First-principles data

PW6B95-D3(BJ)//ωB97X-D3(BJ) gives the pre-reactive complex for gas-phase ligand exchange between SiHCl2CH3 and Al(CH3)3 to form SiHCl(CH3)2 and Al(CH3)2Cl (total electron spin 0) (remark: not checked against measurements) a H(298 K) − ΣH(free reactants, 298 K) of -28.6 kJ/mol.
dielectric-dependent r2SCAN hybrid on r2SCAN geometries gives Ag interstitial at the perfect screw dislocation in Si [Fd-3m] (Burgers vector 1/2⟨110⟩, line along ⟨110⟩, core structure: glide set, reconstructed with a double period, one defect per 15.4 Å of line) (remark: the same calculation in r2SCAN missed its lab check; the clean core has a lower form, which was corrected for) a binding energy to the dislocation in charge state +1 (positive = attractive) of 1.48 eV.